DFT results

crystal	symmetry	system	method	result
Li2RbSeCl	#107	-	vdW-DF2	bulk modulus 23 GPa
Al4Ga2AuLa	#123	-	HSE06 hybrid DFT	volume 19.5 Å³ per atom
AlSc6N7	#71	-	MACE-MPA-0 (machine-learned potential)	volume 11.1 Å³ per atom
PtPdCaGe2	#119	-	DFT (PBEsol)	volume 18.4 Å³ per atom
AlPt4Ti	#65	+3% biaxial strain in the (001) plane	LAK	density of states within about 0.2 eV of the Fermi level 0.389 states/eV per atom
Nb2WTaP4	#42	-	DFT (PBEsol)	formation energy -0.95 eV per atom
ZrGeSb	P4/nmm	+1% uniaxial strain along [001]	DFT (PBEsol)	volume 20.7 Å³ per atom
AlInZr2	#123	-1% biaxial strain in the (100) plane	DFT (PBEsol)	volume 19.8 Å³ per atom